Simulation summary

Within PBEsol, CuBiW2O8 (P1, triclinic) is found to have a frequency of the lowest Γ-point optical mode (negative values denote imaginary frequencies) of 23.41 cm-1, a mean electronic dielectric constant ε∞ of 6.679 and an orientationally averaged refractive index in the long-wavelength limit of 2.584. Within MACE-MPA-0 (machine-learned potential), ScZrAuZn (P4mm, tetragonal) is found to have a frequency of the lowest Γ-point optical mode (negative values denote imaginary frequencies) of 78.11 cm-1. Within r2SCAN, Cd2Be2S3Se (Amm2, orthorhombic) (under an applied pressure of 5 GPa) is found to have a frequency of the lowest Γ-point optical mode (negative values denote imaginary frequencies) of 44.14 cm-1, a mean electronic dielectric constant ε∞ of 5.633 and an orientationally averaged refractive index in the long-wavelength limit of 2.373. Cu2InGaSe4 (I-4, tetragonal) was studied in r²SCAN+D3(BJ), where its frequency of the lowest Γ-point optical mode (negative values denote imaginary frequencies) equals 53.05 cm-1, its mean electronic dielectric constant ε∞ equals 7.081 and its orientationally averaged refractive index in the long-wavelength limit equals 2.661. Na2NiO2 (R-3m) (on the lattice of Ag2NiO2) was studied in r2SCAN, where its frequency of the lowest Γ-point optical mode (negative values denote imaginary frequencies) equals 112.3 cm-1. Sc4Ru3In (P4/mmm, tetragonal) was studied in PBEsol, where its frequency of the lowest Γ-point optical mode (negative values denote imaginary frequencies) equals 102.8 cm-1, its phonon-limited in-plane resistivity ρab at 300 K equals 15.45 uOhm cm, its phonon-limited resistivity along the c axis at 300 K equals 10.82 uOhm cm, its electron-phonon coupling constant λ equals 0.229 and its electron MFP at 300 K equals 11.07 nm. Within r2SCAN, In3AlPAs3 (P3m1, trigonal) is found to have a frequency of the lowest Γ-point optical mode (negative values denote imaginary frequencies) of 38.37 cm-1, an average lattice thermal conductivity at 300 K of 16.67 W/m-K, a phonon thermal conductivity perpendicular to the c-axis at 300 K of 18.40 W/m-K, a c-axis phonon thermal conductivity κph at T = 300 K of 13.20 W/m-K and a κl,avg (300 K, no isotope scattering) of 16.70 W/m-K. Co3ZnAl2 (P4/mmm, tetragonal) was studied in PET-OMat-S (machine-learned potential), where its frequency of the lowest Γ-point optical mode (negative values denote imaginary frequencies) equals 153.1 cm-1. LiRbKSb (F-43m, cubic) was studied in PBEsol, where its frequency of the lowest Γ-point optical mode (negative values denote imaginary frequencies) equals -84.35 cm-1. Within MACE-MPA-0 (machine-learned potential), ditantalum silicide (Ta2Si) (I4/mcm, tetragonal) (uniaxial [100] strain of +1.2%) is found to have a frequency of the lowest Γ-point optical mode (negative values denote imaginary frequencies) of 85.63 cm-1. Within PBEsol, K2HfF4BrCl (Cm, monoclinic) (under an applied pressure of 6 GPa) is found to have a frequency of the lowest Γ-point optical mode (negative values denote imaginary frequencies) of 54.55 cm-1, a mean electronic dielectric constant ε∞ of 2.848 and an orientationally averaged refractive index in the long-wavelength limit of 1.687. Within PBEsol, K2HgSnSe4 (I-42m) (+1.5% biaxial strain in the (001) plane) is found to have a frequency of the lowest Γ-point optical mode (negative values denote imaginary frequencies) of 36.41 cm-1. Within PET-OMat-S (machine-learned potential), WPtRh (P4/nmm, tetragonal) (fixed WPtCu cell) is found to have a frequency of the lowest Γ-point optical mode (negative values denote imaginary frequencies) of 56.46 cm-1. Within HSE06+D3(BJ), 1T-tantalum diselenide (+1.6% [11-20] uniaxial strain, lateral dimensions fixed) is found to have a frequency of the lowest Γ-point optical mode (negative values denote imaginary frequencies) of 159.9 cm-1. half-Heusler TaIrGe was studied in PET-MAD-S 1.6 (machine-learned potential), where its frequency of the lowest Γ-point optical mode (negative values denote imaginary frequencies) equals 175.8 cm-1. Ga4N3Sb (P3m1, trigonal) (fixed Ga4N3As cell) was studied in PET-MAD-S 1.6 (machine-learned potential), where its frequency of the lowest Γ-point optical mode (negative values denote imaginary frequencies) equals 33.41 cm-1. Within PET-MAD-S 1.6 (machine-learned potential), AuGaS2 (I-42d, tetragonal) is found to have a frequency of the lowest Γ-point optical mode (negative values denote imaginary frequencies) of -51.35 cm-1. Within HSE06+D3, Si3H12GaN (R3m, rhombohedral) (remark: doubtful: two programs disagree under rVV10) is found to have a frequency of the lowest Γ-point optical mode (negative values denote imaginary frequencies) of -127.8 cm-1. Within MACE-MPA-0 (machine-learned potential), CaPtSi2 (P6_3/mmc, hexagonal) is found to have a frequency of the lowest Γ-point optical mode (negative values denote imaginary frequencies) of 41.42 cm-1. Within PBEsol, Ca4MgTe5 (Immm, orthorhombic) (+1% biaxial strain parallel to (001)) is found to have a frequency of the lowest Γ-point optical mode (negative values denote imaginary frequencies) of 16.76 cm-1, a mean electronic dielectric constant ε∞ of 7.202 and an orientationally averaged refractive index in the long-wavelength limit of 2.684. YIrH6 (R-3m) was studied in rVV10, where its frequency of the lowest Γ-point optical mode (negative values denote imaginary frequencies) equals 59.01 cm-1. Within MACE-MPA-0 (machine-learned potential), MgCdHgZnSe4 (Pm, monoclinic) is found to have a frequency of the lowest Γ-point optical mode (negative values denote imaginary frequencies) of 27.79 cm-1. Within LDA, carbon dioxide (CO2) (P4_2/mnm, tetragonal) (under an applied pressure of 4 GPa) is found to have a frequency of the lowest Γ-point optical mode (negative values denote imaginary frequencies) of 162.4 cm-1. PbSnS2 (R-3m, rhombohedral) (+0.5% biaxial strain parallel to (0001)) was studied in r2SCAN, where its frequency of the lowest Γ-point optical mode (negative values denote imaginary frequencies) equals -59.07 cm-1. Within r2SCAN, TaWV2Ge2 (P4mm, tetragonal) is found to have a frequency of the lowest Γ-point optical mode (negative values denote imaginary frequencies) of 73.41 cm-1. Within SevenNet-l3i5 (machine-learned potential), In3Al2AsSb4 (R3m, rhombohedral) (-0.5% biaxial strain parallel to (0001)) is found to have a frequency of the lowest Γ-point optical mode (negative values denote imaginary frequencies) of 22.99 cm-1. SiSSe (C2/m, monoclinic) (-1.5% biaxial strain parallel to (001)) was studied in r²SCAN+D3(BJ), where its frequency of the lowest Γ-point optical mode (negative values denote imaginary frequencies) equals 62.73 cm-1. Within PET-MAD-S 1.6 (machine-learned potential), beta-tungsten monoboride (+1% [001] uniaxial strain, lateral dimensions fixed) is found to have a frequency of the lowest Γ-point optical mode (negative values denote imaginary frequencies) of 141.9 cm-1. L12 NiPt3 was studied in LDA, where its frequency of the lowest Γ-point optical mode (negative values denote imaginary frequencies) equals 125.4 cm-1. Within PBEsol, CaCdPH (P6_3mc, hexagonal) is found to have a frequency of the lowest Γ-point optical mode (negative values denote imaginary frequencies) of 69.79 cm-1, a mean electronic dielectric constant ε∞ of 8.806 and an orientationally averaged refractive index in the long-wavelength limit of 2.967. C2Cl4S2 (P21/c) (at 6 GPa) was studied in PET-OMat-S+D3(BJ) (machine-learned potential), where its frequency of the lowest Γ-point optical mode (negative values denote imaginary frequencies) equals 61.31 cm-1. InGaBP3 (Imm2, orthorhombic) was studied in r2SCAN, where its frequency of the lowest Γ-point optical mode (negative values denote imaginary frequencies) equals 74.80 cm-1, its average lattice thermal conductivity at 300 K equals 23.60 W/m-K and its κl,avg (300 K, no isotope scattering) equals 24.03 W/m-K.